According to rVV10, a Sn substitutional on Pt (Sn<sub>Pt</sub>) in PtTe (R-3m, rhombohedral) (7.14% Sn doping) has an average DOS within approximately ±0.4 eV of the Fermi level of 0.520 states/eV per atom.

At the PBEsol level, As substituting for N in Ba4N2F (R-3m) (1 in 8) shows an average DOS within approximately ±0.4 eV of the Fermi level of 0.295 states/eV per atom.

At the HSE06 level, a Li substitutional on Pd (Li<sub>Pd</sub>) (site 1 of 4) in CrPd<sub>9</sub>Ag<sub>2</sub> (P4/mmm, tetragonal) (1 out of 18) (remark: not the ground state) shows an average DOS within approximately ±0.4 eV of the Fermi level of 0.482 states/eV per atom, a spin polarization P close to the Fermi level of 41.26 %, a total spin moment per cell of 4.234 μB and a maximum atom-resolved spin moment of 3.594 μB.

According to LDA, a C substitutional on N (C<sub>N</sub>) (site 1 of 2) in Y<sub>5</sub>ZrN<sub>6</sub> (C2/m, monoclinic) (1 out of 18) has an average DOS within approximately ±0.4 eV of the Fermi level of 0.106 states/eV per atom.

According to r²SCAN, Zr substituting for V in A15 V3Pt (Pm-3n) (1 in 24) has an average DOS within approximately ±0.4 eV of the Fermi level of 1.128 states/eV per atom.

According to HSE12s, AuAg<sub>4</sub>In<sub>7</sub> (Amm2, orthorhombic) has an average DOS within approximately ±0.4 eV of the Fermi level of 0.331 states/eV per atom.

According to TM, AuInSn (F-43m, cubic) (remark: doubtful) has an average DOS within approximately ±0.4 eV of the Fermi level of 0.333 states/eV per atom.

According to HSE06, an Au substitutional on Co (Au<sub>Co</sub>) in BaLa<sub>2</sub>Co (R3m, rhombohedral) (1 out of 7) has an average DOS within approximately ±0.4 eV of the Fermi level of 0.920 states/eV per atom.

According to PBEsol, a Zn substitutional on Al (Zn<sub>Al</sub>) in Zr<sub>3</sub>Ta<sub>2</sub>AlC<sub>2</sub> (P3m1, trigonal) (1 out of 4) has an average DOS within approximately ±0.4 eV of the Fermi level of 0.662 states/eV per atom.

At the LDA level, a neutral Cu vacancy (next to 6 Cu and 6 Pt) in Pt7Cu5 (Pmm2) (36-atom cell) shows an average DOS within approximately ±0.4 eV of the Fermi level of 0.800 states/eV per atom.

According to PBEsol, ScPtZn (Cmcm, orthorhombic) has an average DOS within approximately ±0.4 eV of the Fermi level of 0.490 states/eV per atom.

At the HISS level, an Al substitutional on Zn (Al<sub>Zn</sub>) in ScCo<sub>4</sub>Zn (F-43m, cubic) (1 out of 4) shows an average DOS within approximately ±0.4 eV of the Fermi level of 0.265 states/eV per atom, a spin polarization P close to the Fermi level of 35.09 %, a total spin moment per cell of 27.89 μB and a maximum atom-resolved spin moment of 2.086 μB.

At the r²SCAN level, Sn substituting for Al in SrNiAl2 (Cmcm) (1 in 16) shows an average DOS within approximately ±0.4 eV of the Fermi level of 0.477 states/eV per atom.

According to HSE06, Ti<sub>3</sub>AuC (Pm-3m, cubic) has an average DOS within approximately ±0.4 eV of the Fermi level of 0.316 states/eV per atom.

According to HSE06, Ag<sub>7</sub>Al (C2/m, monoclinic) has an average DOS within approximately ±0.4 eV of the Fermi level of 0.253 states/eV per atom.

At the r²SCAN level, a neutral B-site vacancy (V<sub>B</sub>) (site 1 of 2) in TiWB<sub>2</sub> (Amm2, orthorhombic) (simulation box of 28 atoms) shows an average DOS within approximately ±0.4 eV of the Fermi level of 0.279 states/eV per atom.

According to optPBE-vdW, Pd substituting for Ir in Y3Ir2RhZn3 (P-62m) (8.33% Pd) has an average DOS within approximately ±0.4 eV of the Fermi level of 0.503 states/eV per atom.

At the r²SCAN level, Co substituting for Ni in Rh2PtNi (P4/mmm) (1 in 8) shows an average DOS within approximately ±0.4 eV of the Fermi level of 1.106 states/eV per atom, a spin polarization P close to the Fermi level of -31.63 %, a total spin moment per cell of 18.92 μB and a maximum atom-resolved spin moment of 2.233 μB.

At the HSE06 level, a neutral Pt-site vacancy (V<sub>Pt</sub>) in ScHf<sub>2</sub>Pt<sub>2</sub> (P4/mbm, tetragonal) (simulation box of 30 atoms) shows an average DOS within approximately ±0.4 eV of the Fermi level of 0.742 states/eV per atom.

According to HISS, Yb<sub>3</sub>Co (Pnma, orthorhombic) has an average DOS within approximately ±0.4 eV of the Fermi level of 0.425 states/eV per atom.

According to mBEEF, a neutral Mg-site vacancy (V<sub>Mg</sub>) (11-fold site) in Mg<sub>5</sub>RhAg (P4/mmm, tetragonal) (simulation box of 28 atoms) has an average DOS within approximately ±0.4 eV of the Fermi level of 0.387 states/eV per atom.

According to r²SCAN, a P substitutional on C (P<sub>C</sub>) in Zr<sub>3</sub>AlC<sub>2</sub> MAX phase (P6<sub>3</sub>/mmc, hexagonal) (1 out of 12) has an average DOS within approximately ±0.4 eV of the Fermi level of 0.276 states/eV per atom.

At the OFR2 level, a neutral Si-site vacancy (V<sub>Si</sub>) in LaRh<sub>6</sub>Si<sub>3</sub>Sb (P-6m2, hexagonal) (simulation box of 33 atoms) shows an average DOS within approximately ±0.4 eV of the Fermi level of 0.445 states/eV per atom.

At the r²SCAN level, NbCrPt14 (P-1) shows an average DOS within approximately ±0.4 eV of the Fermi level of 0.987 states/eV per atom, a spin polarization P close to the Fermi level of 16.46 % and a maximum atom-resolved spin moment of 3.055 μB.

According to r²SCAN, a Mn substitutional on Ru (Mn<sub>Ru</sub>) in Ru<sub>2</sub>PtGa<sub>3</sub> (P4/mmm, tetragonal) (1 out of 8) has an average DOS within approximately ±0.4 eV of the Fermi level of 0.327 states/eV per atom, a spin polarization P close to the Fermi level of -12.99 %, a total spin moment per cell of 3.692 μB and a maximum atom-resolved spin moment of 3.600 μB.

According to PBEsol, a neutral interstitial B atom (B<sub>i</sub>) in Zr<sub>3</sub>TiMoC<sub>5</sub> (Cm, monoclinic) (simulation box of 30 atoms) has an average DOS within approximately ±0.4 eV of the Fermi level of 0.261 states/eV per atom.

At the r²SCAN+rVV10 level, hcp Ti shows an average DOS within approximately ±0.4 eV of the Fermi level of 1.150 states/eV per atom.

At the HSE06 level, a Sc substitutional on La (Sc<sub>La</sub>) in BaLaAl<sub>2</sub>O<sub>6</sub> (Fm-3m, cubic) (1 out of 4) shows an average DOS within approximately ±0.4 eV of the Fermi level of 0.473 states/eV per atom.

According to LDA, a neutral Ni-on-Sn antisite in Ni7Sn (Fm-3m) (32-atom cell) has an average DOS within approximately ±0.4 eV of the Fermi level of 1.582 states/eV per atom, a spin polarization P close to the Fermi level of -34.56 %, a total spin moment per cell of 10.23 μB and a maximum atom-resolved spin moment of 0.480 μB.

At the r²SCAN+SOC level, Sr2Rh4AgSb3 (P-4m2) shows an average DOS within approximately ±0.4 eV of the Fermi level of 0.610 states/eV per atom.

According to PBEsol, a Ge substitutional on Al (Ge<sub>Al</sub>) in Zn<sub>3</sub>Al (I4/mmm, tetragonal) (1 out of 8) has an average DOS within approximately ±0.4 eV of the Fermi level of 0.316 states/eV per atom.

At the HSE06 level, a neutral Ti-on-V antisite (site 2 of 2) in V2Ti2MoC5 (R3m) (40-atom cell) (remark: doubtful: the cells may differ in a second way, such as a distortion that only some of them made, so their differences needn't come from the stated change) shows an average DOS within approximately ±0.4 eV of the Fermi level of 0.258 states/eV per atom.